formula & symmetry & system & theory & result \\
\hline
CsZr2N3 & I4/mmm & - & HSE06 hybrid DFT & net magnetization 0.00 Bohr magnetons per atom \\
CaTe2O5 & P42/nbc & (110) surface & r2SCAN meta-GGA & valence band maximum below the vacuum level 6.76 eV \\